First-principles data

Formula  Space group  Case  Method  Cubic-to-harmonic force ratio in percent at classical thermal displacements  Γ_4ph as a percentage of Γ_total for heat-carrying phonons  Percentage of lattice thermal conductivity from wave-like tunnelling
MnGa2S4  P-42m  at 300 K  r2SCAN  18  9  1